Simulation summary

At the rev-vdW-DF2 level, Mg2ScPd in No. 216 shows a calculated band gap of 0.00 eV.

At the PET-OMAD-S (machine-learned potential) level, GeN2 in No. 205 (same cell size and shape as SiN2) (remark: without LO-TO splitting) shows a highest zone-center phonon frequency of 1170 cm⁻¹.

According to PBEsol, SrZnO2 in R-3m (+2.4% biaxial strain in the (0001) plane, other dimensions held) has an energy relative to the unstrained cell of 6.363 meV/atom and a mean in-plane stress, positive in tension of 2.600 GPa.

According to mBEEF, Sc3Co2Ni in No. 123 has a volume of 15.8 Å³ per atom.

At the evGW0@PBEsol level, NaIn2GaBr4 in P2/m (on the lattice of NaIn2GaI4) shows a calculated smallest direct gap of 3.289 eV.

At the r2SCAN+rVV10 level, Sc3AgAl2 in No. 123 shows a formation energy of -0.42 eV per atom.

According to TASK, CaCl2 in P42/mnm has a calculated smallest direct gap of 7.269 eV. When CaCl2 (Pnnm) is measured, the band gap is 10.5 eV (single crystal, XPS and quantum yield).

According to PBEsol, SrYAgSe3 in Cmcm has a mean electron effective mass of 0.73 electron masses.